Simulation summary

## rhombohedral Sb8Te3 (R-3m, rhombohedral), niobium-on-antimony substitution (NbSb) (site 2 of 4), doped with 12.5% niobium
MS2 results
near-Fermi-level density of states (DOS, window half-width ≈ 0.4 eV): 0.504 states/eV per atom

## Sr3GeO (Pnma), (001) surface, 14.1 Å film
hybrid DFT (HSE06) results
ionization energy: 1.84 eV

## tetragonal Cu5Au4Ni (P4/mmm, tetragonal), (110) face, 4.1 Å slab
DFT (r2SCAN) results
vacuum work function: 5.10 eV

## trigonal WTiP2 (P-3m1, trigonal), molybdenum-on-tungsten substitution (MoW), 1 of 9 replaced
GAM results
remark: doubtful: it relaxed to a cell whose proportions differ from the given one's by over 8%
near-Fermi-level density of states (DOS, window half-width ≈ 0.4 eV): 0.346 states/eV per atom

## MgY2HfO6 (P21/c)
DFT (r2SCAN) results
theoretical bandgap: 5.32 eV

## SnHgS2 (R-3m), (11-20) surface, 3.6 Å film
DFT (PBEsol) results
theoretical direct band gap: 1.338 eV

## cubic AlCoIrHf (F-43m, cubic)
hybrid DFT (HSE06) results
near-Fermi-level density of states (DOS, window half-width ≈ 0.2 eV): 0.196 states/eV per atom
spin polarisation near the Fermi level: 100 %
maximum spin magnetic moment on a single atom: 1.546 μB

## Ag9Cu9Al16In2 (Cm), middle pair
hybrid DFT (HSE06) results
near-Fermi-level density of states (DOS, window half-width ≈ 0.4 eV): 0.249 states/eV per atom

## tetragonal CoIr2Mo (I4/mmm, tetragonal)
r²SCAN+rVV10 results
near-Fermi-level density of states (DOS, window half-width ≈ 0.2 eV): 0.533 states/eV per atom
average electron speed at the Fermi level: 5.003 10⁵ m/s
spin polarisation near the Fermi level: -8.69 %
maximum spin magnetic moment on a single atom: 1.782 μB

## tetragonal Co3Fe5 (I4/mmm, tetragonal), (100) face, 5.9 Å slab
hybrid DFT (HSE06) results
theoretical bandgap: 0.00 eV

## tetragonal GaNi2O4 (I41/amd, tetragonal), copper-on-nickel substitution (CuNi), 1 of 8 replaced
DFT (r2SCAN) results
remark: doubtful
near-Fermi-level density of states (DOS, window half-width ≈ 0.4 eV): 0.372 states/eV per atom
spin polarisation near the Fermi level: 93.26 %
total spin magnetic moment of the cell: 9 μB
maximum spin magnetic moment on a single atom: 1.421 μB

## trigonal AlZn2Pd6La3 (P-3m1, trigonal), (10-10) face, 9.8 Å slab
HSEsol results
remark: doubtful: it includes the strain energy of another functional's geometry
surface energy: 1.19 J m⁻²

## orthorhombic WRuO5 (Pmma, orthorhombic), (100) face, 9.6 Å slab
CHGNet 0.3.0 (machine-learned potential) results
surface energy: 0.43 J m⁻²

## CrCoPt2 (P4/mmm), neutral Co vacancy, 32-atom cell, from the pure elements
DFT (r2SCAN) results
remark: doubtful: the cell may not be fully relaxed
ΔEf: 0.72 eV

## BiPd5Se2, indium-on-bismuth substitution (InBi) in a sheet, 1 of 4 replaced
optB88-vdW results
near-Fermi-level density of states (DOS, window half-width ≈ 0.4 eV): 0.585 states/eV per atom

## tetragonal AlCuTe2 (I-42d, tetragonal)
DFT (PBEsol) results
bulk modulus K: 58 GPa

## Hf2Ir (I4/mcm)
DFT (r2SCAN) results
cell parameter a: 6.424 angstrom
cell length c: 5.740 angstrom

## tetragonal Al5NiHf (P4/mmm, tetragonal), neutral hydrogen interstitial (H_i), 28 atoms per supercell
DFT (PBEsol) results
near-Fermi-level density of states (DOS, window half-width ≈ 0.4 eV): 0.341 states/eV per atom

## rhombohedral Al3RhHf2 (R-3m, rhombohedral)
DFT (PBEsol) results
C33: 285.6 GPa
C44: 92.77 GPa
Poisson's ratio (Voigt–Reuss–Hill average): 0.249

## D022 Ni3Ta (I4/mmm, tetragonal), (100) face, 3.6 Å slab
DFT (r2SCAN) results
vacuum work function: 4.61 eV

## monoclinic PbO2 (C2/m, monoclinic), (100) face, 7.8 Å slab
optB86b-vdW results
conduction band minimum below the vacuum level: 7.22 eV

## monoclinic Bi3AsS3 (P21/m, monoclinic), (010) face, 4.1 Å slab
DFT (r2SCAN) results
ionization energy: 5.39 eV

## tetragonal SnGeSi5C (I-4, tetragonal)
DFT-LDA results
orientationally averaged effective hole mass (harmonic average): 0.284 m0

## tetragonal PdBaP (I41md, tetragonal), (100) face, 6.6 Å slab
DFT (PBEsol) results
surface energy: 0.94 J m⁻²